Compound & Symmetry & Functional & Result \\
\hline
Ba5Mg & Cmmm & DFT-r2SCAN & volume 55.6 Å³ per atom \\
SnNbMoO$_6$ & P4$_2$nm, tetragonal & r²SCAN+U & field gradient Vzz (Sn) -4.25 ×10²¹ V/m²; field gradient's asymmetry (Sn) 0.50; field gradient Vzz (Nb) -4.50 ×10²¹ V/m²; field gradient's asymmetry (Nb) 0.95; quadrupole coupling size (Nb) 34.8 MHz; highest NQR line (Nb) 5.36 MHz \\